First-principles data

In experiments on ScN (rock-salt, Fm-3m), the smallest direct gap is 2.1 eV. h-ScN in P63/mmc (started as wurtzite) was studied in PBE0, where its computed smallest direct gap equals 3.058 eV. Within PBE, PdCo2NiO4 in P2/m (-2.25% biaxial strain in the (100) plane) is found to have a lattice constant a of 4.986 Å, a lattice constant b of 2.780 Å, a lattice constant c of 5.883 Å, a density of 7.281 g/cm³, a mean distance to the nearest neighbour of 1.869 Å and a shortest distance from O to its first shell of neighbours of 1.841 Å. CaMgAsCl in Pmm2 was studied in LDA, where its lowest optical phonon at the zone centre (negative if imaginary) equals 52.70 cm⁻¹. Li₂MnTa₂O₇ in No. 63 was studied in PBE+U, where its formation energy equals -2.92 eV per atom. Within r2SCAN, Ta2F in Fmmm is found to have a density of states within about 0.2 eV of the Fermi level of 0.542 states/eV per atom and a mean Fermi velocity of 5.391 10⁵ m/s. Within PBE+U, Gd₂Y₆Rh₅C₁₂ in No. 12 is found to have a net magnetic moment of 0.00 μB per atom. HfSn₃S₃Se₅ in No. 6 was studied in PBE+D3(BJ), where its lattice constant a equals 6.544 Å, its lattice constant b equals 3.738 Å, its lattice constant c equals 11.96 Å, its density equals 5.823 g/cm³, its mean distance to the nearest neighbour equals 2.622 Å and its β of the conventional cell equals 90.88 °. Within PET-OMat-S+D3(BJ) (machine-learned potential), ordered Mg₀.₅Zn₀.₅Bi₂O₆ in No. 6 (under biaxial strain of -1.6% in the (001) plane) is found to have a volume of 13.4 Å³ per atom. ordered W₀.₂₅Mo₀.₇₅S₂ in No. 187 (+2% biaxial strain in (0001), no Poisson relaxation) was studied in PBE+D3(BJ), where its mean electron effective mass equals 0.63 electron masses. Al2TeS in Fmmm (on the lattice of In2TeS) was studied in r2SCAN, where its mean distance to the nearest neighbour equals 2.702 Å and its mean distance from the Al site to its first shell of neighbours equals 3.277 Å. rock-salt ZrN in Fm-3m was studied in optB86b-vdW, where its density of states within about 0.2 eV of the Fermi level equals 0.329 states/eV per atom and its mean Fermi velocity equals 10.25 10⁵ m/s. PbSnO₂ in No. 129 (under biaxial strain of -1.6% in the (001) plane) was studied in HSE06@PBE, where its computed band gap equals 1.07 eV. TaTi3Si4 in Pmmm (+1.6% uniaxial strain along [100], other dimensions held) was studied in SCAN, where its computed band gap equals 0.00 eV. C11b Cr2Al in I4/mmm was studied in PBEsol (remark: without LO-TO splitting), where its highest zone-center phonon frequency equals 394 cm⁻¹. Experiment gives BaSi2 (Pnma) a formation enthalpy of -36.6 kcal/mol, or -0.529 eV/atom (298 K). cubic BaSi₂ was studied in PBE, where its formation energy equals -0.36 eV per atom. WSnS₄ in No. 74 (under biaxial strain of -2% in the (001) plane) was studied in MACE-MPA-0 (machine-learned potential), where its energy relative to the unstrained cell equals 5.647 meV/atom and its mean in-plane stress, positive in tension equals -2.175 GPa.